According to r²SCAN, an O atom (bonded to 1 In and 2 Ga; 3.30 Å from the defect) at interstitial H (charge +1; as a hydroxyl; nearest metals Zn at 2.4 Å, Zn at 2.4 Å, Zn at 2.4 Å, Ga at 2.4 Å and In at 2.7 Å) in reduced-density amorphous InGaZnO4 (ρ = 5.53 g cm⁻³) (remark: such values missed their lab check; a learned potential made the glass) has a quadrupole coupling C_Q of ¹⁷O of 5.33 MHz and a field-gradient asymmetry η of 0.59.